| Formula | Symmetry | System | Method | Remark | Result |
|---|---|---|---|---|---|
| Pd2Pt4Ge3 | Amm2 | +1% uniaxial strain along [010] | r2SCAN meta-GGA | - | mean atomic volume 15.4 Å^3/atom |
| BaSP2O8 | C2/m | - | DFT (PBEsol) | doubtful | electron effective mass 0.98 mₑ |